Calculated properties

Q: What does r²SCAN on HSE06 geometries give for the point defect Sb<sub>Ga</sub> in β-Ga<sub>2</sub>O<sub>3</sub> (C2/m) (charge state +1, total spin 1/2, Ga site with CN = 6 (avg. Ga–O 2.00 Å), point group ≈ Cs) (remark: this charge is never the stable one)?
A: The net spin magnetization summed over all Ga sites is 0.09 electrons, the net spin magnetization summed over all O sites is 0.66 electrons and the net spin magnetization summed over all Sb sites is 0.26 electrons.

Task: estimate the PBEsol on HSE06 geometries result for a Sc<sub>Ga</sub>-N<sub>i</sub> pair in GaN (q = +2, S = 1/2, approximate Cs symmetry).
Answer: net spin magnetization summed over all Ga sites 0.10 electrons, net spin magnetization summed over all N sites 0.87 electrons and net spin magnetization summed over all Sc sites 0.03 electrons